DFT results

According to DFT (r2SCAN), GaAs (F-43m) with a substitutional scandium concentration of 1.4×10²¹ cm⁻³ (6.25% of the gallium sublattice) (periodic dopant array, charge state q = 0, cell fixed to the undoped r2SCAN lattice, local symmetry -43m) (remark: not checked against measurements) has an average Sc nearest-neighbor distance of 2.588 Å, a displacement Δr of Sc relative to the host lattice site of 0.00 Å and an average first-shell distance around the replaced atom in the undoped lattice of 2.454 Å.
According to DFT (r2SCAN), InGaZnO₄ (R3m) with [Sc_Ga] = 7.7×10²⁰ cm⁻³ (6.25% of all Ga sites) (host with Ga and Zn not mixed within a layer, neutral dopants in periodic supercell geometry, lattice held at undoped r2SCAN values, site sym. 3m) (remark: not checked against measurements) has an average Sc nearest-neighbor distance of 2.031 Å, a minimum nearest-neighbor bond length d_min of Sc of 2.004 Å, a max. Sc NN distance of 2.079 Å, a displacement Δr of Sc relative to the host lattice site of 0.02 Å and an average first-shell distance around the replaced atom in the undoped lattice of 1.932 Å.